- V_O near the HfSiO4/Si(001) interface, HfSiO4/Si(001) interface 1 (upper Si face), 7.1 Å into the a-HfSiO4, site coordinated by 2 Hf and 1 Si: TASK (remark: one site in one model; shallow levels aren't counted; a nearby site is lower; a lower state of another sort isn't counted; a lower structure may be missing) stable charge with the Fermi level at the VBM of Si 2 e, stable charge with the Fermi level at the CBM of Si 0.00 e
- CH3NCHCCH2 adsorbed on Al/Cu-terminated θ-CuAl2(101): RPBE//rev-vdW-DF2 (remark: the same calculation in rev-vdW-DF2 missed its lab check) formation energy (against CH4(g), NH3(g) and H2(g)) 5.43 eV